Calculated properties

Task: estimate the r2SCAN result for CdHgZnSe3 [Cm, No. 8].
Answer: conduction-band effective mass 0.06 m0

Q: What does mTASK give for ordered Zn0.25Cd0.75S0.25Te0.75 [R3m, No. 160]?
A: The conduction-band effective mass is 0.16 m0.

Q: What does r2SCAN+D3(BJ)-ATM give for ordered In0.8Ga0.2P [I-4, No. 82]?
A: The conduction-band effective mass is 0.09 m0.

Q: What does PBEsol give for AgAlSiSe4 [I-4, No. 82]?
A: The conduction-band effective mass is 0.20 m0.

Q: What does SOGGA give for CaInClBr2 [Cmcm] (remark: doubtful)?
A: The conduction-band effective mass is 0.52 m0.

Task: estimate the MS2 result for ordered In0.25Ga0.75P0.5Sb0.5 [C2, No. 5].
Answer: conduction-band effective mass 0.07 m0

Q: What does PBEsol give for SrGeF [C2/m, No. 12]?
A: The conduction-band effective mass is 0.08 m0.

Task: estimate the vdW-DF3-opt2 result for ordered W0.5Mo0.5SSe [C2/m, No. 12] (remark: doubtful).
Answer: conduction-band effective mass 0.65 m0

Task: estimate the PBEsol result for BaPdO3 [C2/m, No. 12] (remark: doubtful).
Answer: conduction-band effective mass 1.06 m0

Task: estimate the mTASK result for Zn2Cd3HgS4Se2 [P1].
Answer: conduction-band effective mass 0.20 m0

Q: What does AM05 give for BaGa2Se4 [Cccm, No. 66]?
A: The conduction-band effective mass is 0.36 m0.

Q: What does PBEsol give for SrYCuSe3 [P21/m, No. 11]?
A: The conduction-band effective mass is 0.45 m0.

Task: estimate the PBEsol result for ordered Cu3VS2Te1.5Se0.5 [Cm, No. 8] (remark: doubtful).
Answer: conduction-band effective mass 1.33 m0

Task: estimate the r2SCAN+D3(BJ)-ATM result for Ga4NAs2Sb [I-42m, No. 121].
Answer: conduction-band effective mass 0.06 m0

Q: What does LDA give for In3Ga3SeTe5 [Cm, No. 8]?
A: The conduction-band effective mass is 0.17 m0.

Q: What does r2SCAN+D3(BJ)-ATM give for ZrSnS3Se [Pmn21, No. 31]?
A: The conduction-band effective mass is 0.50 m0.

Q: What does LDA give for melilite-type Sr2CdGe2OS6?
A: The conduction-band effective mass is 0.24 m0.

Q: What does HSEsol give for ordered Cs0.5Rb1.5NaAs [P3m1, No. 156]?
A: The conduction-band effective mass is 0.14 m0.

Task: estimate the GLLB-SC result for Zr3S2Se4 [C2/m, No. 12] (remark: doubtful).
Answer: conduction-band effective mass 0.55 m0

Q: What does PBEsol give for GaAlS3 [R3c, No. 161]?
A: The conduction-band effective mass is 0.17 m0.

Task: estimate the r2SCAN+D3(BJ)-ATM result for YSc3Al4O12 [Pm, No. 6] (remark: doubtful).
Answer: conduction-band effective mass 3.54 m0

Q: What does TASK give for Cs2HOCl [P21/m, No. 11]?
A: The conduction-band effective mass is 0.46 m0.

Task: estimate the MVS result for ordered In0.2Al0.8As0.6Sb0.4 [C2, No. 5].
Answer: conduction-band effective mass 0.34 m0

Task: estimate the GAM result for Fr2KAlCl6 [Fm-3m, No. 225].
Answer: conduction-band effective mass 0.40 m0

Task: estimate the LDA result for a two-dimensional structure of NbTeI3 [P2/c, No. 13] (1L).
Answer: conduction-band effective mass 0.91 m0

Q: What does r2SCAN give for Ta2VO6 [C2/m, No. 12]?
A: The conduction-band effective mass is 1.34 m0.

Task: estimate the r2SCAN+D3(BJ)-ATM+SOC result for K5AuI4 [I4/mmm, No. 139].
Answer: conduction-band effective mass 0.69 m0

Q: What does r2SCAN+D3(BJ)-ATM give for Cs2TeCl4I2 [I4/mmm, No. 139]?
A: The conduction-band effective mass is 0.39 m0.

Q: What does r2SCAN+D3(BJ) give for InGaS2Se [Cmc21]?
A: The conduction-band effective mass is 0.21 m0.

Task: estimate the r2SCAN result for Ba4O3 [P-43m, No. 215].
Answer: conduction-band effective mass 0.31 m0

Task: estimate the PBEsol result for CoTeBr [R3m, No. 160].
Answer: conduction-band effective mass 0.81 m0

Task: estimate the HSE06 result for NaYTl2Cl6 [R-3, No. 148].
Answer: conduction-band effective mass 0.66 m0